Computed values

With r2SCAN meta-GGA, we obtain for Li replacing Al (LiAl) in Pt3Al [I4/mcm] (dopant: Li, 12.5%) a near-Fermi-level density of states (DOS, window half-width ≈ 0.4 eV) of 0.601 states/eV per atom. Calculations on a FePt3Ni3(11-20) slab [R3m] (slab thickness = 4.0 Å) with PBEsol+DMFT yield a calculated band-gap energy of 0.00 eV. Calculations on Mn replacing Cu (MnCu) in L12 AuCu3 [Pm-3m] (1 of 24 replaced) with MACE-MPA-0 (machine-learned potential) yield a ΔE_sub of 0.11 eV. With HSE06 hybrid DFT, we obtain for Bi substituting for Ca in CaTi2O4 [Cmcm] (1 in 6) a near-Fermi-level density of states (DOS, window half-width ≈ 0.4 eV) of 0.114 states/eV per atom. Calculations on Mo replacing Cu (MoCu) in stannite-type Cu2HgSnTe4 (1 of 8 replaced) with optPBE-vdW (remark: doubtful: it includes the strain energy of another functional's geometry) yield a ΔE_sub of 2.02 eV. Calculations on a neutral Al-on-In antisite defect (AlIn) (site 1 of 2) in In2Ga2Al3N7 [Cm] (periodic cell with 28 atoms) with M05 yield a calculated maximum gap around the Fermi energy of 3.834 eV and a calculated energy of the lowest unoccupied state relative to the highest occupied state of 3.834 eV. With r2SCAN meta-GGA, we obtain for NiRu7 [P-6m2] an atomic volume of 13.2 Å³/atom. With r2SCAN meta-GGA, we obtain for an Y4InSnC2(11-20) slab [P-6m2] (slab thickness = 8.9 Å) an E_surf of 1.19 J m-2. Calculations on ZnCdSn2O6 [R32] with PBEsol+U (remark: doubtful: the cell and its end members may not have kept one structure) yield an alloy formation enthalpy from the R-3c parent compounds CdSnO3 and ZnSnO3 of 32.66 meV per atom. With DFT (PBEsol), we obtain for a Hf3CuC(110) slab [Cmcm] (slab thickness = 6.3 Å) an E_surf of 2.47 J m-2. Calculations on a Hf2VN3(10-10) slab [P-3m1] (slab thickness = 10.8 Å) with r2SCAN+SOC (remark: doubtful: it includes the strain energy of another functional's geometry) yield an E_surf of 2.46 J m-2. Calculations on the (100) surface of Au3In4Sn2 [I-4m2] (7.0 Å film) with DFT (PBEsol) (remark: doubtful: the cell's symmetry or starting geometry may have kept it from a lower structure) yield an E_surf of 0.68 J m-2.